Compound, System, Method, Remark, Mean Sm ECoN, Average Sm bond length [Å], Mean Sm Bader charge [e], Nearest-neighbor Sm–Sm distance [Å], Separation of the closest Sm–V_O pair [Å], Mean change in the vectors of bonds distant from the dopant sites [Å]
a free-standing (-111) film of 6 cation layers cut from monoclinic (P21/c) ZrO2, "bare, doped with 2 Sm for Zr and 1 O vacancy per 44 Å² cell, dopants in the middle layers", r²SCAN+rVV10, not checked against measurements, 6.65, 2.330, 2.14, 3.65, 1.85, 0.07
free-standing slab model of the anatase (I41/amd) TiO2 (101) surface containing 6 cation layers, "2×1 cell with bare faces: 2 Sm substituted for Ti, 1 V_O, 39 Å² cell, dopant layer = 2nd cation layer from the surface", r²SCAN+rVV10, not checked against measurements, 5.6, 2.316, 2.18, 3.61, 0.64, 0.04